Computed values

- ordered Hf2Zr0.25Ti0.75N (No. 12): r²SCAN mean bond length at the Ti site for 2-fold coordination 2.066 Å, mean bond length at the Zr site for 2-fold coordination 2.212 Å
- full-Heusler ScPd2Sn, W-for-Sc substitution, 1 in 8: AM05 (remark: doubtful: it includes the strain energy of another functional's geometry) substitution energy E_sub 3.84 eV
- InAl4BAs6 (P3m1), Sn substituting for As (site 4 of 6), 1 in 24: PBEsol (remark: doubtful: the moment doesn't fit the electron count, so bands are partly filled on this k-mesh) net spin magnetisation per cell 0.778 μB, maximum atom-resolved spin moment 0.095 μB
- BaSr2Pd (No. 63), (001) surface, 15.5 Å film: PBEsol E_vac − E_F 2.50 eV
- VMo5Ge2 (P-4m2), neutral O interstitial, 32-atom cell: r²SCAN maximum displacement of a host atom from its unrelaxed position 0.240 Å
- W2Rh3Co3 (No. 187), neutral W vacancy defect (site 2 of 2), 24-atom cell: PBEsol+DMFT largest persistent d-electron local moment in the paramagnet 0.624 μB, highest instantaneous on-site magnetic moment of the d electrons 1.592 μB
- MgAu2F8 (No. 12), isolated sheet, 2 layers: r²SCAN+D3(BJ) electron affinity (EA) 6.13 eV
- La5Pb2O12 (No. 12): MACE-MPA-0 (machine-learned potential) ΔE_f -2.74 eV atom⁻¹
- LiSnAs (R-3m): GAM (remark: doubtful: it relaxed to a cell whose proportions differ from the given one's by over 8%) V/N 25.8 Å3/atom
- In2Al3P5 (C2), (100) surface, 17.8 Å film: TASK ionisation energy 4.96 eV
- CaNbB4 (No. 191): SOGGA (remark: doubtful: it includes the strain energy of another functional's geometry) ΔE_f -0.60 eV atom⁻¹
- TaSn2S4Se2 (No. 1), neutral Se vacancy defect (next to 1 Sn and 2 Ta), 36-atom cell: HSEsol density of states within about 0.4 eV of the Fermi energy 0.158 states/eV per atom
- Ga3NAsSb (No. 8), (010) surface, 7.6 Å film: HSE06 calculated energy gap 1.69 eV
- Mg2TeSe (P4/mmm): HSE06 strong-absorption onset (α = 10 μm⁻¹) 3.688 eV, reflectance at 589 nm 21.80 %, real part of the complex refractive index at 589 nm 2.752, Im(ñ) at 589 nm 0.011, real part of the complex refractive index at 193 nm 2.214, Im(ñ) at 193 nm 2.217
- FeGa3 (P42/mnm), Pt substituting for Ga (3-fold site), 8.33% Pt: CAM-B3LYP calculated occupied-unoccupied gap 0.000 eV, net spin magnetisation per cell 3 μB, maximum atom-resolved spin moment 1.444 μB
- YB6 (Pm-3m), Au substituting for Y, 1 in 4: LDA density of states within about 0.4 eV of the Fermi energy 0.123 states/eV per atom